DFT results

RPBE predicts that V_Ni–V_Si complex in NiSi [Pnma] (remark: the same calculation in r2SCAN missed its lab check on diffusion in compounds; the path runs obliquely to this direction) has an energy barrier for migration in the a direction, Em of 0.88 eV and a Qa (E_f + Em), stoichiometric crystal at 300 °C of 3.06 eV.
r2SCAN ΔSCF on r2SCAN+rVV10 geometries predicts that a C atom (bonded to 3 H and N; one of 6 alike) of intact adsorbed SiH(NMe2)3 on clean (-111) face of HfO2 in the monoclinic phase (surface concentration Γ = 0.76 nm⁻²) (remark: its lab check passed, but had no case like this) has a binding energy Eb of the carbon 1s level with respect to the vacuum level of the surface without adsorbates (calibrated to one measured line) of 290.78 eV.
r²SCAN gives InN [P63mc] (wurtzite-type, sheared along [1-100] on (0001) with the remaining stresses relaxed to zero) a min. In-N distance at max. stress (neighbors defined at zero strain) of 2.13 Å and a d_max(In–N) at peak stress over pairs that are neighbors at zero strain of 2.25 Å.
r²SCAN predicts that a V_Al-N_O pair in rhombohedral perovskite AlLaO3 (ground-state configuration in each charge state) (remark: rough, as the host's stress is far from linear; the pair may not be bound; not checked against measurements) has a pressure coefficient of the (+1/-3) charge transition level with respect to the valence band edge of 9 meV/GPa and a pressure coefficient of EC − ε(+1/-3) of -15 meV/GPa.
PBEsol on HSE06 geometries predicts that O on N's site next to Si on B's site in h-BN [P63/mmc] (at the measured lattice, charge +1, spin 1/2, about Cs symmetry, nucleus: Si with 2 N at 1.68 Å and 1 O at 1.75 Å, part of the defect and with the most spin) (remark: the isotropic part lacks core polarization) has a ²⁹Si Fermi contact term of -1032 MHz and an anisotropic ²⁹Si hyperfine constant b (A∥ = a + 2b) of -57.2 MHz.
r2SCAN on HSE06 geometries predicts that Fe on Ga's site in beta-Ga2O3 [C2/m] (charge -1, spin 2, on the Ga site with 6 O at a mean 2.00 Å, about Cs symmetry, nucleus: O with 2 Ga at 1.80 to 1.89 Å and 1 Fe at 2.08 Å, 2.08 Å from the atom with the most spin, mean of 2 alike) (remark: in a test radical the isotropic part was over 25% off the all-electron value) has an isotropic hyperfine parameter a for ¹⁷O of -12.8 MHz and an electron–nuclear dipolar coupling constant T for ¹⁷O (A∥ = A_iso + 2T) of -1.91 MHz.
HSE06 on r2SCAN geometries gives an In atom (bonded to 7 O at 2.18 to 2.58 Å) in indium gallium oxide (amorphous, 3 In per 1 Ga) (defect-free quenched configuration #7) (remark: such values missed their lab check, which had only other elements; a learned potential made the glass) a ¹¹⁵In quadrupolar coupling constant C_Q of 129 MHz.
harmonic transition-state theory on r2SCAN+rVV10//rev-vdW-DF2 gives scission of surface-bound CHNC into surface-bound CH and CN on the Co/Si termination of CoSi2(110) (remark: the same calculation in rev-vdW-DF2 missed its lab check on barriers) a base-10 logarithm of the forward reaction rate constant in s⁻¹ at 200 °C of 0.7, a base-10 logarithm of the forward reaction rate constant in s⁻¹ at 300 °C of 3.0, a base-10 logarithm of the forward reaction rate constant in s⁻¹ at 400 °C of 4.6 and a base-10 logarithm of the per-site reverse rate constant in s⁻¹ at 300 °C and unit coverages of -0.3.
r2SCAN+rVV10 on rev-vdW-DF2 geometries predicts that an ordered monolayer of the sulfonic acid C12H26O3S (R-SO3H → RSO3* + H*, R = dodecyl, H* on a surface anion) on uncoated GaN(10-10) substrate (molecules packed at 4.06 per nm², 2 to a cell) (remark: not checked against measurements) has a ΔE_rxn per molecule (vs uncoated surface + gas, negative if favourable) of -4.70 eV.
HSE06 on r2SCAN geometries predicts that As_Si at the C core of the 90° Shockley partial dislocation in SiC [F-43m] (Burgers vector 1/6⟨112⟩, line along ⟨110⟩, glide plane (111), core structure: glide set, with the double-period reconstruction, one defect per 12.3 Å of line) (remark: the same calculation in r2SCAN missed its lab check in Si) has a dislocation binding energy of the defect with charge +1, positive if attractive of 0.25 eV.
harmonic transition-state theory on r2SCAN+rVV10//rev-vdW-DF2 predicts that SiH3N(CH3)2* → SiH2N(CH3)2* + H* on NbSi2(10-12), Si-terminated, 3.9 CH3O nm⁻² precoverage (in-plane cell area 1.53 nm²) (remark: the same calculation in rev-vdW-DF2 missed its lab check on clean surfaces' barriers; an adsorbed state may be short-lived; the layer rearranges into a higher form than its reference, and a lower one may exist; may be too fast, as any rise to the separated fragments isn't counted) has a base-10 logarithm of the forward reaction rate constant in s⁻¹ at 200 °C of 13.0, a base-10 logarithm of the forward reaction rate constant in s⁻¹ at 300 °C of 13.1 and a base-10 logarithm of the forward reaction rate constant in s⁻¹ at 400 °C of 13.1.
ωB97M-V/SMD//B3LYP-D4 predicts that aqueous W–O hydrolysis (cluster: WO2(OH)-OWO2OH, model for: WO3, reagent: H2O, assisting species: NH3) (3 additional explicit water molecules, 1 M etchant, hydrolysis) (remark: this method missed its lab check; includes the metal's uptake of water; the metal may hold too few waters; forms with a further bridge, which can be much lower, were left out) has a G(product complex) − G(separated reactants) at 25 °C of -53.8 kJ/mol.